Calculated properties

derived from the RPA on the volume (on r2SCAN's orbitals) predicts that TlSe-type thallium indium sulfide has a density calculated in the random-phase approximation of 6.30 g/cm^3. derived from the RPA on the volume (on r2SCAN's orbitals) predicts that WIr2 [Pnma] has a density calculated in the random-phase approximation of 21.40 g/cm^3. Experiment gives ThSi (Pnma) a density of 9.03 g/cm³ (orthorhombic, theoretical density). derived from the RPA on the volume (on r2SCAN's orbitals) predicts that FeB-type thorium monosilicide has a density calculated in the random-phase approximation of 8.93 g/cm^3. derived from the RPA on the volume (on r2SCAN's orbitals) predicts that Cu<sub>2</sub>BaO<sub>2</sub> [I4<sub>1</sub>/amd] has a density calculated in the random-phase approximation of 5.97 g/cm^3. derived from the RPA on the volume (on r2SCAN's orbitals) predicts that Sr<sub>3</sub>InB<sub>3</sub>O<sub>9</sub> [R-3] has a density calculated in the random-phase approximation of 4.69 g/cm^3. derived from the RPA on the volume (on r2SCAN's orbitals) gives magnesium carbodiimide [R-3m] a density calculated in the random-phase approximation of 2.46 g/cm^3. Measurements on AgBiTe2 (room-temperature phase, hexagonal) find a density of 8.3 g/cm³ (298 K, not thermodynamically stable, X-ray). derived from the RPA on the volume (on r2SCAN's orbitals) gives silver bismuth ditelluride [R-3m] a density calculated in the random-phase approximation of 8.18 g/cm^3. derived from the RPA on the volume (on r2SCAN's orbitals) gives SnLiS<sub>2</sub> [R-3m] a density calculated in the random-phase approximation of 4.19 g/cm^3.